{"formula": "Al3 As1 In1 Sb3", "sg": "R3m", "case": "cell parameters taken from GaAl3AsSb3", "xc": "PBEsol", "lowest optical phonon at the zone centre (negative if imaginary) [cm⁻¹]": 26.70}
{"formula": "B1 Ga2 In1 P4", "sg": "R3m", "case": "biaxially strained by +1% in the (0001) plane", "xc": "GFN1-xTB (tight binding)", "lowest optical phonon at the zone centre (negative if imaginary) [cm⁻¹]": 44.84}
{"formula": "strontium gallate (SrGa2O4)", "sg": "Pnma", "xc": "PBEsol", "lowest optical phonon at the zone centre (negative if imaginary) [cm⁻¹]": 83.92, "mean electronic relative permittivity": 4.457, "long-wavelength refractive index (mean over directions)": 2.111}
{"formula": "Co8 Cr1 Mo1", "sg": "P4/m", "xc": "PET-OMat-S (machine-learned potential)", "lowest optical phonon at the zone centre (negative if imaginary) [cm⁻¹]": 146.7}
{"formula": "Ca2 F6 Mg1", "sg": "P-31m", "xc": "PBEsol", "lowest optical phonon at the zone centre (negative if imaginary) [cm⁻¹]": -63.74, "mean electronic relative permittivity": 2.184, "long-wavelength refractive index (mean over directions)": 1.478}
{"formula": "V2WMo", "sg": "Fm-3m", "case": "at 1.5 GPa", "xc": "PET-MAD-S 1.6 (machine-learned potential)", "lowest optical phonon at the zone centre (negative if imaginary) [cm⁻¹]": 178.7}
{"formula": "CaSF", "sg": "C2/m", "xc": "r2SCAN", "lowest optical phonon at the zone centre (negative if imaginary) [cm⁻¹]": 82.88}
{"formula": "La1 Li1 S2", "sg": "R-3m", "xc": "SevenNet-l3i5 (machine-learned potential)", "lowest optical phonon at the zone centre (negative if imaginary) [cm⁻¹]": 42.31}
{"formula": "Na1 Nb1 Se3", "sg": "R-3", "xc": "SOGGA11", "lowest optical phonon at the zone centre (negative if imaginary) [cm⁻¹]": -27.77}
{"formula": "Al1 As1 P1 Sc1", "sg": "R3m", "case": "+1% (11-20) biaxial strain, out-of-plane dimension fixed", "xc": "r2SCAN", "lowest optical phonon at the zone centre (negative if imaginary) [cm⁻¹]": 39.04, "mean electronic relative permittivity": 8.132, "long-wavelength refractive index (mean over directions)": 2.852}
{"formula": "BeCN2", "sg": "I-4m2", "xc": "LDA", "lowest optical phonon at the zone centre (negative if imaginary) [cm⁻¹]": 364.4, "mean electronic relative permittivity": 3.768, "long-wavelength refractive index (mean over directions)": 1.941, "birefringence (extraordinary less ordinary index)": 0.716}
{"formula": "C8 Ge1 Si7", "sg": "P-4m2", "xc": "GFN1-xTB (tight binding)", "lowest optical phonon at the zone centre (negative if imaginary) [cm⁻¹]": 118.5}
{"formula": "Cs1 K1 Mg2 P2", "sg": "P4mm", "xc": "PBEsol", "lowest optical phonon at the zone centre (negative if imaginary) [cm⁻¹]": 73.33, "mean lattice thermal conductivity at 300 K [W/(m K)]": 2.726, "lattice thermal conductivity across the c axis at 300 K [W/(m K)]": 3.708, "lattice thermal conductivity along the c axis at 300 K [W/(m K)]": 0.761, "mean lattice thermal conductivity at 300 K with a single isotope of each element [W/(m K)]": 2.752}
{"formula": "C5 Si3 Ti1 W1", "sg": "P3m1", "case": "-2.4% axial strain along [11-20] at fixed cross-section", "xc": "r2SCAN", "lowest optical phonon at the zone centre (negative if imaginary) [cm⁻¹]": 72.78}
{"formula": "F6 Mo1 Na1 Tl2", "sg": "Fm-3m", "case": "biaxially strained by +1% in the (111) plane", "xc": "PBEsol", "lowest optical phonon at the zone centre (negative if imaginary) [cm⁻¹]": -42.86}
{"formula": "Ge2 Pb1 Sn1", "sg": "Pmc2_1", "case": "biaxially strained by -1.6% in the (001) plane", "xc": "PET-OMAD-S (machine-learned potential)", "lowest optical phonon at the zone centre (negative if imaginary) [cm⁻¹]": 18.86}
{"formula": "FePt5", "sg": "Cmmm", "xc": "r2SCAN", "lowest optical phonon at the zone centre (negative if imaginary) [cm⁻¹]": 93.58}
{"formula": "Al1 In1 N1 Sb1", "sg": "P3m1", "xc": "PET-OMat-S (machine-learned potential)", "lowest optical phonon at the zone centre (negative if imaginary) [cm⁻¹]": 58.66}
{"formula": "rhombohedral dibismuth tritelluride", "case": "uniaxial [1-100] strain of -1.2%", "xc": "HSE06+D3", "lowest optical phonon at the zone centre (negative if imaginary) [cm⁻¹]": 37.98}
{"formula": "Pd2 V1 Zn1", "sg": "P4/mmm", "case": "cell parameters taken from VNi2Zn", "xc": "PET-OMat-S (machine-learned potential)", "lowest optical phonon at the zone centre (negative if imaginary) [cm⁻¹]": 144.0}
{"formula": "Ir5 Rh1 Si4", "sg": "C2/m", "case": "biaxially strained by +3.6% in the (001) plane", "xc": "HSE06", "lowest optical phonon at the zone centre (negative if imaginary) [cm⁻¹]": 60.61}
{"formula": "Ba1 H1 Mg1 P1", "sg": "P6_3mc", "case": "biaxially strained by -3% in the (0001) plane", "xc": "PBEsol+D3(BJ)+SOC", "lowest optical phonon at the zone centre (negative if imaginary) [cm⁻¹]": 70.31}
{"formula": "LaYRhNi", "sg": "Amm2", "xc": "PET-OMat-S (machine-learned potential)", "lowest optical phonon at the zone centre (negative if imaginary) [cm⁻¹]": 75.58}
{"formula": "La1 Se2 Tl1", "sg": "R-3m", "xc": "SevenNet-l3i5 (machine-learned potential)", "lowest optical phonon at the zone centre (negative if imaginary) [cm⁻¹]": 38.01}